1. cubic Y2O3 in Ia-3, Sb on Y's site, charge +1, spin 1/2, on the Y site with 6 O at a mean 2.28 Å, about C3 symmetry, nucleus: Y with 6 O at 2.23 to 2.40 Å, 3.52 Å from the atom with the most spin, mean of 3 alike: r2SCAN on HSE06 geometries (remark: this charge is never the stable one; the isotropic part lacks core polarization) ⁸⁹Y Fermi contact coupling a_iso -1.97 MHz, axial component b of the ⁸⁹Y hyperfine tensor (where A∥ = a + 2b) -0.19 MHz